Relaxed structures from a DFT study of these cases:
- Mo(CO)6 adsorbed on a full inhibitor layer of hexafluoroacetylacetone (enol) (bound by Hhfac → C5HO2F6* + ½ H2; 2.8 per nm²) on bare TiN(100)
- the reaction [C5HF6O2]* + Mo(CO)6 → [C5HF6O2]Mo(CO)5* + CO at a full inhibitor layer of hexafluoroacetylacetone (enol) (bound by Hhfac → C5HO2F6* + ½ H2; 2.8 per nm²) on bare TiN(100)
- the reaction Mo(CO)6 → Mo(CO)5* + CO* at a full inhibitor layer of hexafluoroacetylacetone (enol) (bound by Hhfac → C5HO2F6* + ½ H2; 2.8 per nm²) on bare TiN(100)
- Mo(CO)6 adsorbed on a full inhibitor layer of hexafluoroacetylacetone (enol) (bound by Hhfac → C5HO2F6* + ½ H2; 2.8 per nm²), less one molecule per cell, on bare TiN(100)
- the reaction Mo(CO)6 → Mo(CO)5* + CO* at a full inhibitor layer of hexafluoroacetylacetone (enol) (bound by Hhfac → C5HO2F6* + ½ H2; 2.8 per nm²), less one molecule per cell, on bare TiN(100)
- the reaction [C5HF6O2]* + Mo(CO)6 → [C5HF6O2]Mo(CO)5* + CO at a full inhibitor layer of hexafluoroacetylacetone (enol) (bound by Hhfac → C5HO2F6* + ½ H2; 2.8 per nm²), less one molecule per cell, on bare TiN(100)

They can include metastable forms and reference structures, such as a clean host or a free molecule. Learned potentials proposed many of the starting structures, and made any amorphous part.

A slab (C31F30H5MoN80O16Ti80, net moment 0.4 μB), relaxed in r2SCAN+rVV10 with the first 80 atoms held:
243
Lattice="13.3585 0 0 0 13.3585 0 0 0 30" pbc="T T F"
N 0 0 6
N 6.679 0 6
Ti 4.676 0.668 6
Ti 11.355 0.668 6
N 2.672 1.336 6
N 9.351 1.336 6
Ti 0.668 2.004 6
Ti 7.347 2.004 6
N 5.343 2.672 6
N 12.023 2.672 6
Ti 3.34 3.34 6
Ti 10.019 3.34 6
N 1.336 4.008 6
N 8.015 4.008 6
Ti 6.011 4.676 6
Ti 12.691 4.676 6
N 4.008 5.343 6
N 10.687 5.343 6
Ti 2.004 6.011 6
Ti 8.683 6.011 6
N 0 6.679 6
N 6.679 6.679 6
Ti 4.676 7.347 6
Ti 11.355 7.347 6
N 2.672 8.015 6
N 9.351 8.015 6
Ti 0.668 8.683 6
Ti 7.347 8.683 6
N 5.343 9.351 6
N 12.023 9.351 6
Ti 3.34 10.019 6
Ti 10.019 10.019 6
N 1.336 10.687 6
N 8.015 10.687 6
Ti 6.011 11.355 6
Ti 12.691 11.355 6
N 4.008 12.023 6
N 10.687 12.023 6
Ti 2.004 12.691 6
Ti 8.683 12.691 6
Ti 0 0 8.112
Ti 6.679 0 8.112
N 4.676 0.668 8.112
N 11.355 0.668 8.112
Ti 2.672 1.336 8.112
Ti 9.351 1.336 8.112
N 0.668 2.004 8.112
N 7.347 2.004 8.112
Ti 5.343 2.672 8.112
Ti 12.023 2.672 8.112
N 3.34 3.34 8.112
N 10.019 3.34 8.112
Ti 1.336 4.008 8.112
Ti 8.015 4.008 8.112
N 6.011 4.676 8.112
N 12.691 4.676 8.112
Ti 4.008 5.343 8.112
Ti 10.687 5.343 8.112
N 2.004 6.011 8.112
N 8.683 6.011 8.112
Ti 0 6.679 8.112
Ti 6.679 6.679 8.112
N 4.676 7.347 8.112
N 11.355 7.347 8.112
Ti 2.672 8.015 8.112
Ti 9.351 8.015 8.112
N 0.668 8.683 8.112
N 7.347 8.683 8.112
Ti 5.343 9.351 8.112
Ti 12.023 9.351 8.112
N 3.34 10.019 8.112
N 10.019 10.019 8.112
Ti 1.336 10.687 8.112
Ti 8.015 10.687 8.112
N 6.011 11.355 8.112
N 12.691 11.355 8.112
Ti 4.008 12.023 8.112
Ti 10.687 12.023 8.112
N 2.004 12.691 8.112
N 8.683 12.691 8.112
Ti 11.332 0.68 10.201
N 9.339 1.328 10.239
Ti 0.695 1.992 10.21
Ti 7.347 2.026 10.225
N 12.018 2.671 10.232
Ti 3.348 3.314 10.229
Ti 9.98 3.332 10.214
N 1.34 4.009 10.24
Ti 6.029 4.637 10.246
Ti 12.688 4.67 10.224
N 4.019 5.34 10.249
N 10.688 5.344 10.235
Ti 2.012 6.019 10.214
Ti 8.686 6.009 10.226
N 0 6.685 10.239
Ti 4.665 7.377 10.215
Ti 11.344 7.374 10.212
Ti 0.7 8.695 10.223
Ti 7.364 8.703 10.217
N 12.027 9.356 10.248
Ti 3.331 10.033 10.236
Ti 9.994 10.009 10.224
Ti 5.99 11.331 10.229
Ti 12.708 11.34 10.229
N 10.687 12.016 10.243
Ti 2.035 12.684 10.243
Ti 8.67 12.673 10.219
N 0.002 13.355 10.245
Ti 4.654 0.677 10.251
N 2.673 1.331 10.274
N 5.345 2.666 10.269
N 8.015 4.013 10.279
N 6.675 6.675 10.252
N 2.675 8.018 10.26
N 9.349 8.013 10.26
N 5.341 9.349 10.256
N 1.339 10.696 10.272
N 8.007 10.689 10.268
N 4.009 12.026 10.284
N 6.667 13.357 10.255
Ti 13.349 0.003 12.234
Ti 12.016 2.674 12.218
Ti 1.305 4.008 12.234
Ti 4.002 5.342 12.235
Ti 10.706 5.352 12.221
Ti 0.01 6.661 12.226
Ti 6.683 6.66 12.239
Ti 10.68 12.034 12.23
Ti 6.68 13.35 12.238
N 4.665 0.659 12.339
N 11.355 0.661 12.286
Ti 9.322 1.316 12.347
N 0.631 2.01 12.295
N 7.346 1.996 12.305
N 10.048 3.34 12.3
N 3.338 3.369 12.31
N 2.002 5.993 12.333
N 8.693 6.016 12.33
N 4.685 7.308 12.296
N 11.371 7.34 12.297
N 0.656 8.674 12.291
N 7.352 8.659 12.284
Ti 12.039 9.351 12.272
N 3.34 10.025 12.273
N 10.035 10.039 12.304
N 6.015 11.36 12.303
N 12.67 11.371 12.345
N 1.981 12.716 12.341
N 8.676 12.684 12.307
Ti 2.664 1.359 12.438
Ti 5.358 2.67 12.43
N 6.017 4.695 12.377
N 12.686 4.677 12.377
Ti 2.672 8.013 12.43
Ti 9.342 8.003 12.427
Ti 5.337 9.341 12.404
Ti 8.057 4.006 12.461
Ti 1.347 10.7 12.462
Ti 8.001 10.674 12.484
Ti 4.012 12.028 12.539
O 9.329 1.347 14.284
O 2.565 8.097 14.317
O 9.428 8.217 14.324
O 5.313 9.259 14.283
O 2.506 1.752 14.372
O 5.406 2.598 14.399
O 1.357 10.658 14.368
O 8.02 10.708 14.392
O 8.442 4.077 14.474
O 4.111 11.917 14.458
F 12.261 9.144 14.574
F 12.302 1.077 14.858
F 0.387 3.379 15.049
F 11.716 7.101 15.1
F 10.884 12.821 15.127
C 10.081 1.7 15.238
C 10.049 8.802 15.287
C 2.566 2.542 15.367
C 9.185 3.974 15.49
F 5.804 7.043 15.499
C 2.172 8.112 15.535
C 11.462 8.348 15.477
C 5.149 9.312 15.539
C 8.606 10.766 15.538
C 11.188 0.705 15.559
C 4.996 2.865 15.562
F 1.023 6.1 15.553
C 1.302 10.398 15.614
C 4.252 11.602 15.697
F 7.617 12.895 15.724
F 3.17 5.98 15.816
F 0.562 12.622 15.818
C 10.044 2.925 15.868
C 1.232 2.895 16.013
C 3.689 3.037 15.995
C 9.627 9.936 15.973
F 8.464 6.169 16.074
C 2.095 6.725 16.124
C 1.64 9.19 16.218
C 4.663 10.395 16.245
C 5.678 8.11 16.304
F 7.149 2.347 16.388
C 8.13 11.889 16.444
F 2.95 0.066 16.493
F 5.101 0.293 16.452
F 6.446 4.407 16.54
C 9.192 5.142 16.493
C 0.609 11.454 16.462
F 0.646 1.84 16.575
C 6.075 3.109 16.606
H 10.674 3.081 16.734
F 10.459 5.571 16.687
F 11.976 8.55 16.672
F 12.683 11.109 16.725
C 4.1 12.765 16.665
F 11.518 0.641 16.839
F 6.897 8.362 16.827
H 10.162 10.217 16.87
H 3.553 3.505 16.958
F 1.331 3.838 16.953
F 9.124 12.389 17.201
F 4.88 7.769 17.332
H 1.428 9.072 17.272
H 4.663 10.323 17.322
F 7.173 11.476 17.302
F 1.924 6.695 17.444
F 8.746 4.762 17.707
F 1.205 11.629 17.65
F 5.655 2.877 17.854
F 4.166 12.395 17.948
O 9.511 7.814 18.429
O 5.465 5.496 19.131
C 8.714 7.689 19.237
O 5.674 9.943 19.544
C 6.161 6.212 19.683
C 6.276 9.076 19.982
Mo 7.347 7.507 20.755
C 8.412 5.902 21.475
O 9.007 5.007 21.858
C 8.481 8.799 21.877
C 6.025 7.36 22.322
O 9.104 9.52 22.506
O 5.299 7.286 23.199

A slab (C31F30H5MoN80O16Ti80, net moment 0.3 μB), relaxed in r2SCAN+rVV10 with the first 80 atoms held:
243
Lattice="13.3585 0 0 0 13.3585 0 0 0 30" pbc="T T F"
N 0 0 6
N 6.679 0 6
Ti 4.676 0.668 6
Ti 11.355 0.668 6
N 2.672 1.336 6
N 9.351 1.336 6
Ti 0.668 2.004 6
Ti 7.347 2.004 6
N 5.343 2.672 6
N 12.023 2.672 6
Ti 3.34 3.34 6
Ti 10.019 3.34 6
N 1.336 4.008 6
N 8.015 4.008 6
Ti 6.011 4.676 6
Ti 12.691 4.676 6
N 4.008 5.343 6
N 10.687 5.343 6
Ti 2.004 6.011 6
Ti 8.683 6.011 6
N 0 6.679 6
N 6.679 6.679 6
Ti 4.676 7.347 6
Ti 11.355 7.347 6
N 2.672 8.015 6
N 9.351 8.015 6
Ti 0.668 8.683 6
Ti 7.347 8.683 6
N 5.343 9.351 6
N 12.023 9.351 6
Ti 3.34 10.019 6
Ti 10.019 10.019 6
N 1.336 10.687 6
N 8.015 10.687 6
Ti 6.011 11.355 6
Ti 12.691 11.355 6
N 4.008 12.023 6
N 10.687 12.023 6
Ti 2.004 12.691 6
Ti 8.683 12.691 6
Ti 0 0 8.112
Ti 6.679 0 8.112
N 4.676 0.668 8.112
N 11.355 0.668 8.112
Ti 2.672 1.336 8.112
Ti 9.351 1.336 8.112
N 0.668 2.004 8.112
N 7.347 2.004 8.112
Ti 5.343 2.672 8.112
Ti 12.023 2.672 8.112
N 3.34 3.34 8.112
N 10.019 3.34 8.112
Ti 1.336 4.008 8.112
Ti 8.015 4.008 8.112
N 6.011 4.676 8.112
N 12.691 4.676 8.112
Ti 4.008 5.343 8.112
Ti 10.687 5.343 8.112
N 2.004 6.011 8.112
N 8.683 6.011 8.112
Ti 0 6.679 8.112
Ti 6.679 6.679 8.112
N 4.676 7.347 8.112
N 11.355 7.347 8.112
Ti 2.672 8.015 8.112
Ti 9.351 8.015 8.112
N 0.668 8.683 8.112
N 7.347 8.683 8.112
Ti 5.343 9.351 8.112
Ti 12.023 9.351 8.112
N 3.34 10.019 8.112
N 10.019 10.019 8.112
Ti 1.336 10.687 8.112
Ti 8.015 10.687 8.112
N 6.011 11.355 8.112
N 12.691 11.355 8.112
Ti 4.008 12.023 8.112
Ti 10.687 12.023 8.112
N 2.004 12.691 8.112
N 8.683 12.691 8.112
Ti 11.332 0.68 10.201
N 9.339 1.329 10.239
Ti 0.695 1.992 10.21
Ti 7.347 2.027 10.224
N 12.018 2.671 10.232
Ti 3.348 3.314 10.229
Ti 9.979 3.332 10.214
N 1.34 4.009 10.24
Ti 6.029 4.637 10.245
Ti 12.688 4.67 10.224
N 4.019 5.34 10.249
N 10.688 5.344 10.236
Ti 2.012 6.019 10.215
Ti 8.686 6.008 10.226
N 0 6.685 10.239
Ti 4.665 7.377 10.216
Ti 11.343 7.374 10.212
Ti 0.7 8.695 10.223
Ti 7.364 8.703 10.217
N 12.028 9.355 10.248
Ti 3.331 10.032 10.236
Ti 9.994 10.009 10.223
Ti 5.989 11.331 10.228
Ti 12.708 11.34 10.229
N 10.687 12.015 10.243
Ti 2.035 12.684 10.243
Ti 8.67 12.673 10.218
N 0.002 13.355 10.245
Ti 4.654 0.677 10.25
N 2.673 1.332 10.274
N 5.345 2.666 10.269
N 8.015 4.013 10.28
N 6.675 6.675 10.252
N 2.675 8.018 10.26
N 9.349 8.013 10.259
N 5.341 9.348 10.256
N 1.339 10.696 10.272
N 8.007 10.69 10.268
N 4.009 12.026 10.284
N 6.667 13.357 10.255
Ti 13.349 0.003 12.234
Ti 12.016 2.673 12.218
Ti 1.305 4.008 12.235
Ti 4.002 5.343 12.235
Ti 10.706 5.352 12.221
Ti 0.01 6.661 12.226
Ti 6.683 6.66 12.24
Ti 10.68 12.033 12.23
Ti 6.68 13.349 12.238
N 4.665 0.659 12.339
N 11.355 0.661 12.285
Ti 9.32 1.315 12.349
N 0.631 2.01 12.296
N 7.346 1.996 12.305
N 10.048 3.339 12.299
N 3.338 3.369 12.311
N 2.002 5.993 12.334
N 8.693 6.016 12.331
N 4.686 7.308 12.297
N 11.371 7.34 12.298
N 0.656 8.674 12.291
N 7.352 8.659 12.283
Ti 12.039 9.351 12.272
N 3.34 10.025 12.273
N 10.035 10.038 12.302
N 6.014 11.36 12.303
N 12.671 11.371 12.345
N 1.981 12.716 12.341
N 8.676 12.684 12.306
Ti 2.664 1.359 12.438
Ti 5.358 2.67 12.43
N 6.017 4.695 12.377
N 12.685 4.677 12.378
Ti 2.672 8.013 12.43
Ti 9.342 8.004 12.427
Ti 5.336 9.341 12.404
Ti 8.058 4.006 12.471
Ti 1.347 10.7 12.462
Ti 8.001 10.674 12.483
Ti 4.012 12.028 12.541
O 9.33 1.341 14.282
O 2.565 8.097 14.317
O 9.429 8.221 14.324
O 5.314 9.261 14.283
O 2.507 1.752 14.372
O 5.407 2.596 14.399
O 1.357 10.658 14.368
O 8.02 10.708 14.39
O 8.442 4.071 14.47
O 4.112 11.918 14.459
F 12.26 9.147 14.575
F 12.308 1.074 14.853
F 0.391 3.382 15.048
F 11.716 7.104 15.101
F 10.889 12.818 15.12
C 10.086 1.696 15.234
C 10.049 8.806 15.287
C 2.569 2.542 15.367
C 9.191 3.971 15.485
F 5.809 7.045 15.497
C 2.175 8.113 15.536
C 11.462 8.352 15.478
C 5.152 9.313 15.539
C 8.605 10.768 15.538
C 11.193 0.702 15.553
C 4.998 2.865 15.561
F 1.025 6.101 15.559
C 1.303 10.397 15.615
C 4.253 11.603 15.699
F 7.6 12.89 15.718
F 3.173 5.98 15.813
F 0.564 12.621 15.819
C 10.05 2.923 15.861
C 1.234 2.895 16.012
C 3.691 3.037 15.995
C 9.626 9.939 15.974
F 8.473 6.167 16.065
C 2.099 6.726 16.126
C 1.643 9.191 16.219
C 4.666 10.397 16.246
C 5.682 8.111 16.302
F 7.152 2.347 16.386
C 8.127 11.892 16.44
F 2.948 0.065 16.493
F 5.098 0.293 16.459
F 6.449 4.407 16.535
C 9.198 5.139 16.486
C 0.61 11.454 16.463
F 0.647 1.841 16.574
C 6.079 3.11 16.604
H 10.682 3.081 16.725
F 10.465 5.566 16.683
F 11.975 8.552 16.673
F 12.684 11.108 16.725
C 4.098 12.764 16.668
F 11.523 0.637 16.834
F 6.902 8.363 16.825
H 10.16 10.221 16.871
H 3.556 3.504 16.959
F 1.333 3.838 16.953
F 9.123 12.405 17.186
F 4.885 7.769 17.33
H 1.432 9.072 17.273
H 4.667 10.324 17.323
F 7.18 11.477 17.308
F 1.934 6.696 17.446
F 8.749 4.761 17.7
F 1.205 11.628 17.651
F 5.66 2.879 17.853
F 4.161 12.392 17.95
O 9.501 7.805 18.424
O 5.44 5.495 19.124
C 8.704 7.677 19.233
O 5.671 9.938 19.546
C 6.141 6.206 19.675
C 6.272 9.069 19.983
Mo 7.336 7.493 20.75
C 8.398 5.883 21.464
O 8.989 4.984 21.843
C 8.472 8.78 21.875
C 6.015 7.344 22.317
O 9.098 9.496 22.506
O 5.287 7.268 23.192

A slab (C26F24H4MoN80O14Ti80, net moment 1.6 μB), relaxed in r2SCAN+rVV10 with the first 80 atoms held:
229
Lattice="13.3585 0 0 0 13.3585 0 0 0 27.5" pbc="T T F"
N 0 0 6
N 6.679 0 6
Ti 4.676 0.668 6
Ti 11.355 0.668 6
N 2.672 1.336 6
N 9.351 1.336 6
Ti 0.668 2.004 6
Ti 7.347 2.004 6
N 5.343 2.672 6
N 12.023 2.672 6
Ti 3.34 3.34 6
Ti 10.019 3.34 6
N 1.336 4.008 6
N 8.015 4.008 6
Ti 6.011 4.676 6
Ti 12.691 4.676 6
N 4.008 5.343 6
N 10.687 5.343 6
Ti 2.004 6.011 6
Ti 8.683 6.011 6
N 0 6.679 6
N 6.679 6.679 6
Ti 4.676 7.347 6
Ti 11.355 7.347 6
N 2.672 8.015 6
N 9.351 8.015 6
Ti 0.668 8.683 6
Ti 7.347 8.683 6
N 5.343 9.351 6
N 12.023 9.351 6
Ti 3.34 10.019 6
Ti 10.019 10.019 6
N 1.336 10.687 6
N 8.015 10.687 6
Ti 6.011 11.355 6
Ti 12.691 11.355 6
N 4.008 12.023 6
N 10.687 12.023 6
Ti 2.004 12.691 6
Ti 8.683 12.691 6
Ti 0 0 8.112
Ti 6.679 0 8.112
N 4.676 0.668 8.112
N 11.355 0.668 8.112
Ti 2.672 1.336 8.112
Ti 9.351 1.336 8.112
N 0.668 2.004 8.112
N 7.347 2.004 8.112
Ti 5.343 2.672 8.112
Ti 12.023 2.672 8.112
N 3.34 3.34 8.112
N 10.019 3.34 8.112
Ti 1.336 4.008 8.112
Ti 8.015 4.008 8.112
N 6.011 4.676 8.112
N 12.691 4.676 8.112
Ti 4.008 5.343 8.112
Ti 10.687 5.343 8.112
N 2.004 6.011 8.112
N 8.683 6.011 8.112
Ti 0 6.679 8.112
Ti 6.679 6.679 8.112
N 4.676 7.347 8.112
N 11.355 7.347 8.112
Ti 2.672 8.015 8.112
Ti 9.351 8.015 8.112
N 0.668 8.683 8.112
N 7.347 8.683 8.112
Ti 5.343 9.351 8.112
Ti 12.023 9.351 8.112
N 3.34 10.019 8.112
N 10.019 10.019 8.112
Ti 1.336 10.687 8.112
Ti 8.015 10.687 8.112
N 6.011 11.355 8.112
N 12.691 11.355 8.112
Ti 4.008 12.023 8.112
Ti 10.687 12.023 8.112
N 2.004 12.691 8.112
N 8.683 12.691 8.112
N -0.001 0.001 10.237
Ti 4.673 0.649 10.229
Ti 11.327 0.683 10.214
N 2.672 1.328 10.237
Ti 0.675 2.009 10.228
Ti 7.372 2.009 10.221
N 5.339 2.664 10.243
N 12.017 2.673 10.238
Ti 3.317 3.336 10.239
Ti 9.991 3.329 10.224
N 1.332 4.013 10.242
Ti 6.02 4.666 10.205
Ti 12.696 4.666 10.23
N 4.008 5.349 10.243
N 10.685 5.34 10.24
Ti 2.003 6.018 10.223
Ti 8.678 6.002 10.205
N 6.666 6.685 10.242
N 13.354 6.687 10.245
Ti 4.65 7.387 10.23
Ti 11.34 7.364 10.204
N 9.345 8.01 10.249
Ti 0.71 8.694 10.224
Ti 7.35 8.702 10.224
N 12.025 9.355 10.242
Ti 3.345 10.023 10.248
Ti 9.986 10.02 10.218
Ti 12.698 11.35 10.222
N 10.688 12.023 10.244
Ti 2.027 12.665 10.221
Ti 8.679 12.685 10.247
N 6.68 13.351 10.25
N 9.348 1.333 10.273
N 8.01 4.009 10.254
N 2.672 8.02 10.271
N 5.345 9.35 10.285
N 1.341 10.688 10.26
N 8.013 10.689 10.291
Ti 6.012 11.323 10.256
N 4.021 12.015 10.28
Ti 5.324 2.683 12.229
Ti 3.994 5.341 12.232
Ti 10.685 5.342 12.231
Ti 6.668 6.663 12.224
Ti 13.35 6.679 12.237
Ti 12.019 9.36 12.224
Ti 0.002 13.354 12.218
Ti 6.706 0.003 12.274
N 4.68 0.685 12.311
N 11.372 0.672 12.308
Ti 2.658 1.333 12.274
N 0.658 2.002 12.343
N 7.332 1.995 12.302
Ti 12.038 2.671 12.263
N 10.023 3.377 12.303
Ti 1.319 4.017 12.285
N 5.979 4.68 12.303
N 1.995 6.005 12.333
N 8.663 6 12.277
N 4.683 7.322 12.341
N 11.373 7.344 12.284
N 0.642 8.682 12.314
N 7.352 8.661 12.314
N 3.343 10.022 12.301
N 10.054 10.002 12.288
N 6.047 11.348 12.333
N 12.675 11.367 12.332
Ti 10.689 12.056 12.271
N 1.992 12.701 12.298
N 8.692 12.69 12.342
N 3.335 3.341 12.381
Ti 7.984 4.003 12.441
N 12.676 4.692 12.351
Ti 9.329 7.969 12.391
Ti 1.326 10.694 12.431
Ti 9.361 1.378 12.459
Ti 2.653 8.013 12.462
Ti 5.338 9.338 12.523
Ti 8.052 10.644 12.519
Ti 4.005 12.031 12.462
O 7.799 4.028 14.341
O 9.482 7.67 14.282
O 1.351 10.739 14.346
O 9.54 1.703 14.355
O 2.562 8.053 14.386
O 5.38 9.338 14.432
O 8.499 10.463 14.415
O 4.27 12.06 14.364
F 6.835 0.194 14.496
O 2.418 1.04 14.515
F 10.74 12.337 14.533
F 12.205 2.575 14.563
O 1.1 4.257 14.674
F 12.618 7.404 14.985
O 4.703 3.844 15.218
F 11.089 5.871 15.174
C 10.326 8.111 15.155
C 9.513 10.457 15.236
F 5.06 1.174 15.255
C 9.975 2.406 15.344
C 5.131 12.143 15.327
C 5.815 0.099 15.491
C 2.387 1.534 15.559
C 8.172 4.036 15.567
C 11.396 7.125 15.572
C 2.434 8.294 15.63
C 10.361 9.412 15.621
C 5.755 9.782 15.587
C 1.516 10.583 15.595
C 9.973 11.818 15.633
C 11.413 2.204 15.686
C 1.414 3.816 15.696
F 6.493 5.655 15.833
F 7.342 8.069 15.766
F 0.434 12.678 15.761
F 9.005 12.697 15.824
F 11.781 0.955 15.941
C 3.962 3.531 16.03
F 3.524 6.231 16.007
C 5.695 11.086 16.029
C 9.281 3.375 16.059
C 2.01 9.463 16.244
H 11.125 9.658 16.348
C 7.358 4.9 16.505
C 2.638 7.094 16.528
C 6.439 8.762 16.468
C 1.103 11.755 16.468
F 6.451 0.277 16.636
F 11.853 2.982 16.673
F 1.465 6.412 16.662
F 10.808 11.865 16.664
F 11.633 7.098 16.885
H 6.244 11.322 16.929
H 9.663 3.681 17.024
F 5.555 7.88 16.982
F 2.179 12.374 17.018
Mo 2.41 2.772 17.109
F 8.14 5.705 17.251
H 2.02 9.482 17.326
F 6.642 4.151 17.387
F 7.079 9.32 17.51
F 0.32 11.381 17.494
F 3.032 7.407 17.765
C 0.811 1.823 18.041
C 3.695 1.541 18.176
O 13.341 1.236 18.553
C 2.445 4.26 18.592
O 4.412 0.829 18.697
O 2.453 5.048 19.408

A slab (C26F24H4MoN80O14Ti80, net moment 1.6 μB), relaxed in r2SCAN+rVV10 with the first 80 atoms held:
229
Lattice="13.3585 0 0 0 13.3585 0 0 0 27.5" pbc="T T F"
N 0 0 6
N 6.679 0 6
Ti 4.676 0.668 6
Ti 11.355 0.668 6
N 2.672 1.336 6
N 9.351 1.336 6
Ti 0.668 2.004 6
Ti 7.347 2.004 6
N 5.343 2.672 6
N 12.023 2.672 6
Ti 3.34 3.34 6
Ti 10.019 3.34 6
N 1.336 4.008 6
N 8.015 4.008 6
Ti 6.011 4.676 6
Ti 12.691 4.676 6
N 4.008 5.343 6
N 10.687 5.343 6
Ti 2.004 6.011 6
Ti 8.683 6.011 6
N 0 6.679 6
N 6.679 6.679 6
Ti 4.676 7.347 6
Ti 11.355 7.347 6
N 2.672 8.015 6
N 9.351 8.015 6
Ti 0.668 8.683 6
Ti 7.347 8.683 6
N 5.343 9.351 6
N 12.023 9.351 6
Ti 3.34 10.019 6
Ti 10.019 10.019 6
N 1.336 10.687 6
N 8.015 10.687 6
Ti 6.011 11.355 6
Ti 12.691 11.355 6
N 4.008 12.023 6
N 10.687 12.023 6
Ti 2.004 12.691 6
Ti 8.683 12.691 6
Ti 0 0 8.112
Ti 6.679 0 8.112
N 4.676 0.668 8.112
N 11.355 0.668 8.112
Ti 2.672 1.336 8.112
Ti 9.351 1.336 8.112
N 0.668 2.004 8.112
N 7.347 2.004 8.112
Ti 5.343 2.672 8.112
Ti 12.023 2.672 8.112
N 3.34 3.34 8.112
N 10.019 3.34 8.112
Ti 1.336 4.008 8.112
Ti 8.015 4.008 8.112
N 6.011 4.676 8.112
N 12.691 4.676 8.112
Ti 4.008 5.343 8.112
Ti 10.687 5.343 8.112
N 2.004 6.011 8.112
N 8.683 6.011 8.112
Ti 0 6.679 8.112
Ti 6.679 6.679 8.112
N 4.676 7.347 8.112
N 11.355 7.347 8.112
Ti 2.672 8.015 8.112
Ti 9.351 8.015 8.112
N 0.668 8.683 8.112
N 7.347 8.683 8.112
Ti 5.343 9.351 8.112
Ti 12.023 9.351 8.112
N 3.34 10.019 8.112
N 10.019 10.019 8.112
Ti 1.336 10.687 8.112
Ti 8.015 10.687 8.112
N 6.011 11.355 8.112
N 12.691 11.355 8.112
Ti 4.008 12.023 8.112
Ti 10.687 12.023 8.112
N 2.004 12.691 8.112
N 8.683 12.691 8.112
N -0.001 0.001 10.237
Ti 4.673 0.649 10.229
Ti 11.326 0.683 10.214
N 2.672 1.328 10.237
Ti 0.675 2.009 10.227
Ti 7.372 2.009 10.221
N 5.339 2.664 10.243
N 12.017 2.673 10.238
Ti 3.317 3.335 10.238
Ti 9.99 3.33 10.224
N 1.332 4.013 10.242
Ti 6.021 4.665 10.205
Ti 12.696 4.665 10.229
N 4.008 5.349 10.243
N 10.685 5.34 10.24
Ti 2.003 6.018 10.223
Ti 8.678 6.002 10.205
N 6.666 6.685 10.242
N 13.354 6.687 10.245
Ti 4.65 7.386 10.23
Ti 11.34 7.364 10.204
N 9.345 8.01 10.249
Ti 0.71 8.693 10.224
Ti 7.35 8.702 10.224
N 12.025 9.355 10.241
Ti 3.345 10.024 10.247
Ti 9.987 10.02 10.217
Ti 12.698 11.351 10.222
N 10.688 12.023 10.244
Ti 2.027 12.666 10.221
Ti 8.679 12.685 10.247
N 6.68 13.352 10.25
N 9.348 1.333 10.273
N 8.01 4.009 10.255
N 2.673 8.02 10.27
N 5.345 9.35 10.285
N 1.341 10.688 10.26
N 8.013 10.689 10.291
Ti 6.012 11.323 10.256
N 4.021 12.016 10.28
Ti 5.323 2.683 12.229
Ti 3.994 5.341 12.232
Ti 10.685 5.342 12.231
Ti 6.668 6.663 12.225
Ti 13.35 6.679 12.237
Ti 12.02 9.359 12.223
Ti 0.002 13.354 12.218
Ti 6.705 0.003 12.274
N 4.68 0.685 12.312
N 11.372 0.672 12.309
Ti 2.658 1.333 12.274
N 0.658 2.002 12.342
N 7.332 1.996 12.302
Ti 12.038 2.671 12.263
N 10.023 3.377 12.303
Ti 1.319 4.017 12.283
N 5.979 4.681 12.303
N 1.995 6.004 12.332
N 8.663 6 12.277
N 4.683 7.322 12.341
N 11.374 7.344 12.284
N 0.643 8.682 12.314
N 7.353 8.661 12.313
N 3.342 10.022 12.301
N 10.055 10.002 12.288
N 6.047 11.348 12.333
N 12.674 11.367 12.331
Ti 10.689 12.056 12.271
N 1.992 12.701 12.299
N 8.692 12.69 12.341
N 3.334 3.341 12.381
Ti 7.983 4.004 12.445
N 12.676 4.692 12.351
Ti 9.33 7.97 12.392
Ti 1.326 10.694 12.43
Ti 9.361 1.378 12.461
Ti 2.653 8.013 12.46
Ti 5.337 9.338 12.521
Ti 8.052 10.644 12.518
Ti 4.005 12.031 12.463
O 7.799 4.03 14.346
O 9.487 7.675 14.28
O 1.352 10.738 14.346
O 9.539 1.701 14.355
O 2.564 8.052 14.386
O 5.381 9.335 14.429
O 8.497 10.463 14.414
O 4.269 12.057 14.365
F 6.831 0.197 14.496
O 2.411 1.041 14.516
F 10.738 12.334 14.533
F 12.205 2.581 14.559
O 1.097 4.266 14.681
F 12.613 7.407 14.989
O 4.701 3.838 15.206
F 11.087 5.874 15.188
C 10.323 8.114 15.161
C 9.508 10.458 15.24
F 5.054 1.169 15.259
C 9.976 2.404 15.344
C 5.132 12.139 15.328
C 5.813 0.095 15.493
C 2.384 1.535 15.56
C 8.171 4.031 15.573
C 11.393 7.13 15.581
C 2.444 8.297 15.63
C 10.353 9.414 15.63
C 5.764 9.779 15.581
C 1.521 10.584 15.595
C 9.967 11.82 15.634
C 11.414 2.203 15.683
C 1.417 3.823 15.7
F 7.333 8.048 15.738
F 0.434 12.676 15.76
F 9 12.7 15.82
F 11.786 0.954 15.931
F 6.482 5.64 15.856
C 3.964 3.527 16.023
F 3.54 6.237 16.01
C 5.702 11.082 16.026
C 9.281 3.371 16.062
C 2.021 9.467 16.244
H 11.113 9.661 16.361
C 7.352 4.882 16.519
C 2.654 7.1 16.531
C 6.458 8.76 16.456
C 1.104 11.755 16.467
F 6.45 0.275 16.637
F 11.855 2.978 16.672
F 1.482 6.416 16.669
F 10.799 11.87 16.666
F 11.633 7.11 16.893
H 6.255 11.318 16.923
H 9.661 3.672 17.029
F 5.578 7.895 17.005
F 2.178 12.377 17.019
Mo 2.413 2.774 17.109
F 8.129 5.683 17.273
H 2.037 9.489 17.325
F 6.64 4.12 17.393
F 7.134 9.322 17.474
F 0.321 11.378 17.492
F 3.049 7.418 17.766
C 0.816 1.828 18.045
C 3.698 1.544 18.178
O 13.344 1.245 18.558
C 2.458 4.263 18.59
O 4.411 0.831 18.703
O 2.469 5.054 19.404
